| Formula | Symmetry | System | Method | Remark | Result |
|---|---|---|---|---|---|
| CuAl4 | R-3m, No. 166 | - | LDA | - | electronic density of states near the Fermi level (within about 0.2 eV) 0.377 states/eV per atom |
| HfPt3B | Pm-3m | - | AM05 | - | electronic density of states near the Fermi level (within about 0.2 eV) 0.765 states/eV per atom |
| Cu2CdSnSeTe3 | Cm, No. 8 | +3% uniaxial strain along [010] | PBEsol | - | electronic density of states near the Fermi level (within about 0.2 eV) 0.053 states/eV per atom; energy relative to the unstrained structure 4.345 meV/atom; uniaxial stress σ (positive in tension) 1.661 GPa |
| WMoRu5Cu | Amm2, No. 38 | on the lattice of WMoRu5Ag | r2SCAN+SOC | - | electronic density of states near the Fermi level (within about 0.2 eV) 0.797 states/eV per atom |
| Y3SbTe2 | P-3m1, No. 164 | on the lattice of In3SbTe2 | SCAN | - | electronic density of states near the Fermi level (within about 0.2 eV) 0.471 states/eV per atom |
| TaMo2W3 | P4/mmm, No. 123 | - | optB88-vdW | - | electronic density of states near the Fermi level (within about 0.2 eV) 0.477 states/eV per atom |
| Nb3Ru2Mo4 | P-3m1, No. 164 | - | HSE06 | doubtful | electronic density of states near the Fermi level (within about 0.2 eV) 0.736 states/eV per atom |
| Ca2Mg2Au4AlGa | C222, No. 21 | - | rev-vdW-DF2 | doubtful | electronic density of states near the Fermi level (within about 0.2 eV) 0.440 states/eV per atom |
| WPd3 | I4/mmm, No. 139 | - | r2SCAN+SOC | - | electronic density of states near the Fermi level (within about 0.2 eV) 0.610 states/eV per atom; mean magnitude of the group velocity on the Fermi surface 4.003 10⁵ m/s |
| Ti2TaW5 | C2/m | - | HSE06 | - | electronic density of states near the Fermi level (within about 0.2 eV) 0.782 states/eV per atom |
| LaTa2Ge2 | I4/mmm, No. 139 | - | SCAN | - | electronic density of states near the Fermi level (within about 0.2 eV) 0.282 states/eV per atom |
| antiperovskite Mn3PtN | Pm-3m | on the lattice of Mn3CuN | r²SCAN | - | electronic density of states near the Fermi level (within about 0.2 eV) 0.423 states/eV per atom; spin polarisation of the electronic states near the Fermi level -26.20 %; maximum site-projected spin moment 3.331 μ_B |
| WHf2S2Se4 | C2, No. 5 | - | HSE06 | - | electronic density of states near the Fermi level (within about 0.2 eV) 0.510 states/eV per atom |
| Ir3Ni | P-6m2, No. 187 | - | TM | - | electronic density of states near the Fermi level (within about 0.2 eV) 1.384 states/eV per atom; mean magnitude of the group velocity on the Fermi surface 3.389 10⁵ m/s |
| Zr2TiTe6 | R-3, No. 148 | - | r²SCAN | - | electronic density of states near the Fermi level (within about 0.2 eV) 0.330 states/eV per atom |
| WAg2Cu | I4/mmm, No. 139 | on the lattice of WRh2Cu | LDA | - | electronic density of states near the Fermi level (within about 0.2 eV) 0.685 states/eV per atom; mean magnitude of the group velocity on the Fermi surface 3.036 10⁵ m/s |